Simulation summary

Within r2SCANh, the lanthanum bismuth technetium oxide La3Bi5Tc8O40 in P1 is found to have a theoretical VBM–CBM gap of 2.90 eV.
ordered Hf0.5Zr0.5N in P4/mmm was studied in DFT (r2SCAN), where its formation enthalpy equals -1.91 eV atom⁻¹.
Within DFT (r2SCAN), the (0001) surface of Sr2Ni5Ge3 in R-3m (no spin) is found to have a specific surface energy of 1.09 J/m².
the lanthanum copper bismuth arsenide La3Cu3BiAs3 in R3c was studied in DFT (r2SCAN), where its formation enthalpy equals -0.95 eV atom⁻¹.
Within DFT-PBEsol, the vanadium boride V3B8 in C2/m is found to have an elastic shear modulus of 248 GPa and an E-modulus of 576 GPa.
Within evGW0, AlCNSi in Pmn21 is found to have a theoretical VBM–CBM gap of 4.63 eV.
NbSe4 in P4/mcc was studied in G0W0@r2SCAN, where its G0W0 quasiparticle lifetime of electrons 2 eV above the Fermi level equals 7.2 fs, its G0W0 electron inelastic mean free path at 2 eV equals 1.9 nm, its G0W0 electron inelastic mean free path at 5 eV equals 0.6 nm, its τh at 2 eV (G₀W₀) equals 8.7 fs and its inelastic mean free path (IMFP) of 2 eV holes from G₀W₀ equals 2.2 nm.
LaMg2Bi2 intermetallic in P-3m1 was studied in r2SCAN+rVV10, where its elastic shear modulus equals 21 GPa and its E-modulus equals 56 GPa.